First-principles data

1. SbNiF6 in R-3, at 4.5 GPa: r²SCAN electronic DOS in a window of about ±0.2 eV centered on the Fermi energy 0.249 states/eV per atom, electron spin polarization in an energy window around EF -80.21 %, maximum site-projected spin moment 1.662 Bohr magnetons
2. C40 tantalum disilicide in P6422, +2% strain along the [11-20] axis, no transverse cell relaxation: AM05 electronic DOS in a window of about ±0.2 eV centered on the Fermi energy 0.359 states/eV per atom, E_strain 6.752 meV atom⁻¹, applied uniaxial stress (σ > 0 for tension) 7.483 GPa